Calculated properties

r²SCAN gives LaIr2Zn2 (space group I4/mmm) a density of states within about 0.2 eV of the Fermi energy of 0.405 states/eV per atom, a Hill shear modulus of 29.50 GPa, a Hill-averaged Young's modulus of 82.00 GPa, an elastic modulus C11 of 161.9 GPa, an elastic modulus C12 of 94.18 GPa and an elastic modulus C13 of 106.9 GPa.